With transition-state theory on r2SCAN+rVV10, we obtain for the reaction Si-O + H2 → Si-H + H-O of one molecule with one Si-O bond in low-density amorphous SiO2 (representative scissile bond of 1.62 Å, attacked Si center 4-fold coordinated by O, departing O 2-fold by Si with a bond angle of 129°) (remark: not checked against measurements; the glass is a bond-switching model; no tunnelling or back reaction) a lg A at 25 °C (prefactor A in s⁻¹, incl. ZPVE contribution) of 9.9, a log₁₀ k (k in s⁻¹, from the reactant complex, 400 °C) of -9.8, a base-10 logarithm of the per-bond reaction rate in s⁻¹ under equilibrium with the gas phase (p = 1 bar, T = 400 °C) of -12.9, a lg A at 400 °C (prefactor A in s⁻¹, incl. ZPVE contribution) of 10.0, a log₁₀ k (k in s⁻¹, from the reactant complex, 900 °C) of -1.5 and a base-10 logarithm of the per-bond reaction rate in s⁻¹ under equilibrium with the gas phase (p = 1 bar, T = 900 °C) of -4.6. With binary-encounter-Bethe (BEB) theory on G0W0 levels//ωB97X-D3(BJ), we obtain for gaseous RhCp(CO)(PMe3) (name: carbonyl(cyclopentadienyl)(trimethylphosphine)rhodium) (remark: not checked against measurements) a maximum total EI cross section of 36.7 Å² and an electron energy E_max at peak ionization cross section of 72 eV.